A C atom (in C6H10; bonded to 2 H and 2 C; one of 2 alike) of reacted 3-hexyne (turned into C7H13 (with CH3 from the slab, on Si)) on low-cristobalite SiO₂ (101) facet carrying trimethylsilyloxy groups at 2.4/nm² and OH at 2.4/nm² (surface concentration Γ = 0.61 nm⁻²) was studied in PBEsol ΔSCF on r2SCAN+rVV10 geometries (remark: not checked against measurements; one of several forms of this termination; other products may be lower), where its core-level C 1s binding-energy shift (relative to C bonded to 2 H and 2 C in gaseous hexyne) equals -2.11 eV.